According to optB88-vdW, Al2GaP3 (C2/m) has a near-Fermi-level density of states (DOS, window half-width ≈ 0.4 eV) of 0.393 states/eV per atom. According to r2SCAN meta-GGA, Au7CdInGa2 (#5) (remark: doubtful: it relaxed to a cell whose proportions differ from the given one's by over 8%) has a near-Fermi-level density of states (DOS, window half-width ≈ 0.4 eV) of 0.308 states/eV per atom, a maximum phonon frequency at Γ (simulation cell) of 182.1 cm^-1 and an Au7In2Ga2–Au7Cd2Ga2 mixing energy (C2/m endmembers as reference) of 5.560 meV per atom. According to HSE06 hybrid DFT, a substitutional sodium impurity at the hafnium site (Na_Hf) (8-fold site) in Hf5Si3 (#162) (1 out of 30) has a near-Fermi-level density of states (DOS, window half-width ≈ 0.4 eV) of 0.383 states/eV per atom. According to DFT (PBEsol), neutral antisite tin on the gold sublattice (Sn_Au) (5-fold site) in Ba2Au3Sn4Ge (#115) (cell size N_atoms = 30) has a near-Fermi-level density of states (DOS, window half-width ≈ 0.4 eV) of 0.339 states/eV per atom. At the DFT (PBEsol) level, a substitutional iron impurity at the rhodium site (Fe_Rh) (site 1 of 3) in Sc2Ir3Rh3B4 (#10) (1 out of 6) shows a near-Fermi-level density of states (DOS, window half-width ≈ 0.4 eV) of 0.402 states/eV per atom, a spin polarization ratio near the Fermi energy of 5.51 %, a total spin moment ms of the cell of 0.387 Bohr magnetons and a maximum atom-resolved spin moment of 0.237 Bohr magnetons. At the HISS level, a neutral Rh-on-In antisite in Mg6RhIn2 (P31m) (54-atom cell) shows a near-Fermi-level density of states (DOS, window half-width ≈ 0.4 eV) of 0.310 states/eV per atom. According to r²SCAN+SOC, a neutral vanadium vacancy (Vac_V) in ordered VW2.5Mo2.5 (#12) (cell size N_atoms = 36) has a near-Fermi-level density of states (DOS, window half-width ≈ 0.4 eV) of 0.507 states/eV per atom. At the DFT-LDA level, a substitutional palladium impurity at the nickel site (Pd_Ni) in CuAu-type NiPt (1 out of 16) shows a near-Fermi-level density of states (DOS, window half-width ≈ 0.4 eV) of 1.732 states/eV per atom, a spin polarization ratio near the Fermi energy of -15.82 %, a total spin moment ms of the cell of 8.615 Bohr magnetons and a maximum atom-resolved spin moment of 0.426 Bohr magnetons. According to r²SCAN+D3(BJ), a substitutional arsenic impurity at the silver site (As_Ag) in alpha′-Ag3In (#221) (1 out of 24) has a near-Fermi-level density of states (DOS, window half-width ≈ 0.4 eV) of 0.296 states/eV per atom. According to r2SCAN meta-GGA, a substitutional cadmium impurity at the iron site (Cd_Fe) in FePt2Ni (#123) (1 out of 8) has a near-Fermi-level density of states (DOS, window half-width ≈ 0.4 eV) of 0.556 states/eV per atom, a spin polarization ratio near the Fermi energy of -50.96 %, a total spin moment ms of the cell of 37.5 Bohr magnetons and a maximum atom-resolved spin moment of 3.520 Bohr magnetons. At the r2SCAN meta-GGA level, a neutral iron vacancy (V_Fe) (14-fold site) in TiTa2Fe3 (#123) (cell size N_atoms = 24) (remark: doubtful) shows a near-Fermi-level density of states (DOS, window half-width ≈ 0.4 eV) of 0.691 states/eV per atom, a spin polarization ratio near the Fermi energy of 34.63 %, a total spin moment ms of the cell of 6.783 Bohr magnetons and a maximum atom-resolved spin moment of 1.568 Bohr magnetons. At the MS-B86bl level, a substitutional cobalt impurity at the nickel site (Co_Ni) in Cr2NiB2 (#71) (1 out of 7) shows a near-Fermi-level density of states (DOS, window half-width ≈ 0.4 eV) of 0.598 states/eV per atom. According to mTASK, a substitutional tantalum impurity at the molybdenum site (Ta_Mo) in MgScMoO4 (#74) (Ta doping level: 12.5%) (remark: doubtful: the cells may differ in a second way, such as a distortion that only some of them made, so their differences needn't come from the stated change) has a near-Fermi-level density of states (DOS, window half-width ≈ 0.4 eV) of 0.319 states/eV per atom. At the HSE06 hybrid DFT level, SnGe3Si9C (#8) shows a near-Fermi-level density of states (DOS, window half-width ≈ 0.4 eV) of 0.051 states/eV per atom and a Ge4Si9C–Sn4Si9C mixing energy (Cm endmembers as reference) of 12.44 meV per atom. At the r²SCAN+SOC level, neutral interstitial aluminum (Al_i) in AgAl5 (#156) (cell size N_atoms = 48) shows a near-Fermi-level density of states (DOS, window half-width ≈ 0.4 eV) of 0.355 states/eV per atom. At the DFT (PBEsol) level, Ti2MoCo (#123) shows a near-Fermi-level density of states (DOS, window half-width ≈ 0.4 eV) of 0.918 states/eV per atom, a spin polarization ratio near the Fermi energy of -1.65 % and a maximum atom-resolved spin moment of 0.419 Bohr magnetons. According to rMS-RPBEl, LaRhAsO (#129) has a near-Fermi-level density of states (DOS, window half-width ≈ 0.4 eV) of 0.477 states/eV per atom. According to DFT (PBEsol), neutral antisite zinc on the magnesium sublattice (Zn_Mg) in MgLaZn2In (#119) (cell size N_atoms = 25) has a near-Fermi-level density of states (DOS, window half-width ≈ 0.4 eV) of 0.556 states/eV per atom. According to v2-sregTM, ordered TiIn0.5Ga0.5 (#123) has a near-Fermi-level density of states (DOS, window half-width ≈ 0.4 eV) of 0.735 states/eV per atom. According to DFT (PBEsol), Mg substituting for Ag (10-fold site) in SrAuAg2 (R3m) (1 in 16) has a near-Fermi-level density of states (DOS, window half-width ≈ 0.4 eV) of 0.352 states/eV per atom. According to LAK, neutral antisite magnesium on the iridium sublattice (Mg_Ir) in MgTaIr2 (#123) (cell size N_atoms = 32) has a near-Fermi-level density of states (DOS, window half-width ≈ 0.4 eV) of 0.496 states/eV per atom. According to HSE06 hybrid DFT, a neutral B interstitial in YZr3Al8 (R3m) (36-atom cell) has a near-Fermi-level density of states (DOS, window half-width ≈ 0.4 eV) of 0.324 states/eV per atom. At the r2SCAN meta-GGA level, Sr5AgO6 (C2/m) shows a near-Fermi-level density of states (DOS, window half-width ≈ 0.4 eV) of 0.347 states/eV per atom. According to DFT (PBEsol), Ru5Si3 (#55) has a near-Fermi-level density of states (DOS, window half-width ≈ 0.4 eV) of 0.785 states/eV per atom.